Calculations on CsCl-type CoSi (110) in Pm3̄m, cubic (film thickness 7.8 Å) with DFT-LDA yield a theoretical bandgap energy of 0.00 eV. Calculations on Ru₂TiW in P4/mmm, tetragonal with GGA-PBEsol yield a cell length a of 2.955 angstrom, a length of lattice vector c of 6.558 angstrom, a ρ of 12.58 g/cm^3, a mean NN distance of 2.623 angstrom and a separation of the closest pair of atoms of 2.589 angstrom. With GGA-PBEsol, we obtain for ordered Na₀.₅Li₀.₅Cl (112̄0) in R3̄m, rhombohedral (film thickness 9.4 Å) an ionization energy of 6.36 eV. Calculations on 2-MnP₄ (010) (film thickness 10.8 Å) with GGA-PBE (remark: doubtful) yield a mean NN distance of 2.203 angstrom, a vertical distance between the film's topmost and bottommost nuclei of 9.084 angstrom and a separation of the closest pair of atoms of 2.131 angstrom. With r2SCAN+SOC, we obtain for a neutral Nb vacancy (next to 4 As and 2 P) in TaNb3AsP3 in Pmm2 (32-atom cell, from the pure elements) (remark: doubtful: it includes the strain energy of another functional's geometry) an E_f of 3.95 eV. With r2SCAN+rVV10, we obtain for a two-dimensional structure of CrMoO₅S in Pm, monoclinic (2 ML) (remark: doubtful) a cleavage energy of 0.27 J/m². With GGA-PBEsol, we obtain for the (100) surface of Ca3Hg2 in P4/mbm (8.4 Å film) an E_vac − E_F of 3.06 eV. With r2SCANh, we obtain for AsNbO₅ in P4/nmm, tetragonal a theoretical bandgap energy of 4.63 eV. With GGA-PBEsol, we obtain for a Fe dopant on a Cu site (Fe_Cu) (12-fold site) in cuprostibite (Cu₂Sb) (1 out of 16) (remark: doubtful: it includes the strain energy of another functional's geometry) a substitutional energy of 0.35 eV. With GGA-PBE, we obtain for B₄FeNi₃ in Pm, monoclinic (remark: doubtful: it includes the strain energy of another functional's geometry) an E_form of -0.31 eV per atom. With GGA-PBE, we obtain for a (110) surface slab of MnNi₂ (thickness ~8 Å, Li replacing the outermost Ni atoms) a net spin moment of 1.39 μ_B/atom. With GGA-PBE, we obtain for a (110) surface slab of HfS₄Sn (~8 Å slab cut parallel to {100} of the cubic parent structure, with Te occupying the outermost S sites) a conduction band minimum below the vacuum level of 5.34 eV.